DFT results

## In2Ga3AlSb6 (Cm), +1.2% shear strain between [010] and [100]
DFT (PBE) results
avg. NN distance rNN: 2.718 Å
minimum first-shell coordination distance d_min of In: 2.813 Å
d_max from In to its first coordination shell: 2.845 Å